{"compound": "Ni4Pt", "space_group": "I4/m", "method": "r2SCAN meta-GGA", "interband contribution to ε_2 at 3 eV": 11, "interband contribution to ε_2 at 5 eV": 5.1}
{"compound": "cubic Nb3Sn", "method": "r2SCAN meta-GGA", "interband contribution to ε_2 at 3 eV": 21, "interband contribution to ε_2 at 5 eV": 8.9}
{"compound": "SbAs3", "space_group": "R3m", "method": "r2SCAN+rVV10", "interband contribution to ε_2 at 3 eV": 34, "interband contribution to ε_2 at 5 eV": 7.2}
{"compound": "LaPdSn4", "space_group": "Cmcm", "method": "r2SCAN meta-GGA", "interband contribution to ε_2 at 0.5 eV": 66, "interband contribution to ε_2 at 0.75 eV": 49, "interband contribution to ε_2 at 1 eV": 38, "interband contribution to ε_2 at 1.25 eV": 33, "interband contribution to ε_2 at 1.5 eV": 34, "interband contribution to ε_2 at 2 eV": 27}
{"compound": "Sc3P2S", "space_group": "Immm", "method": "r2SCAN meta-GGA", "interband contribution to ε_2 at 3 eV": 9.3, "interband contribution to ε_2 at 5 eV": 8.1}
{"compound": "BaN", "space_group": "C2/m", "method": "r2SCAN+rVV10", "interband contribution to ε_2 at 3 eV": 2.9, "interband contribution to ε_2 at 5 eV": 2.2}
{"compound": "Sr2CaMg6", "space_group": "P6/mmm", "method": "r2SCAN meta-GGA", "interband contribution to ε_2 at 3 eV": 4.4, "interband contribution to ε_2 at 5 eV": 1.9}
{"compound": "P2H4I3", "space_group": "C2/c", "method": "r2SCAN+rVV10", "interband contribution to ε_2 at 0.5 eV": 23, "interband contribution to ε_2 at 0.75 eV": 3.3, "interband contribution to ε_2 at 1 eV": 1.0, "interband contribution to ε_2 at 1.25 eV": 0.65, "interband contribution to ε_2 at 1.5 eV": 0.59, "interband contribution to ε_2 at 2 eV": 0.49}
{"compound": "ScPd5P", "space_group": "P4/mmm", "method": "r2SCAN meta-GGA", "interband contribution to ε_2 at 0.5 eV": 11, "interband contribution to ε_2 at 0.75 eV": 15, "interband contribution to ε_2 at 1 eV": 18, "interband contribution to ε_2 at 1.25 eV": 29, "interband contribution to ε_2 at 1.5 eV": 40, "interband contribution to ε_2 at 2 eV": 33}
{"compound": "Y2NiGe", "space_group": "P21/m", "method": "r2SCAN meta-GGA", "interband contribution to ε_2 at 0.5 eV": 25, "interband contribution to ε_2 at 0.75 eV": 26, "interband contribution to ε_2 at 1 eV": 38, "interband contribution to ε_2 at 1.25 eV": 27, "interband contribution to ε_2 at 1.5 eV": 22, "interband contribution to ε_2 at 2 eV": 18}
{"compound": "SrMgNi", "space_group": "Immm", "method": "r2SCAN meta-GGA", "interband contribution to ε_2 at 0.5 eV": 30, "interband contribution to ε_2 at 0.75 eV": 41, "interband contribution to ε_2 at 1 eV": 32, "interband contribution to ε_2 at 1.25 eV": 28, "interband contribution to ε_2 at 1.5 eV": 22, "interband contribution to ε_2 at 2 eV": 15}
{"compound": "Ba2RhZn3Sn4", "space_group": "P-4m2", "method": "r2SCAN meta-GGA", "interband contribution to ε_2 at 0.5 eV": 48, "interband contribution to ε_2 at 0.75 eV": 46, "interband contribution to ε_2 at 1 eV": 36, "interband contribution to ε_2 at 1.25 eV": 20, "interband contribution to ε_2 at 1.5 eV": 18, "interband contribution to ε_2 at 2 eV": 17}